r2SCAN meta-GGA predicts that Ga₂AgCuMn₄ (Pm) (remark: doubtful: the run may have ended in a false, metastable or unconverged electronic or spin state) has a Mn-site bond length averaged over the 14 nearest neighbours of 2.656 Å.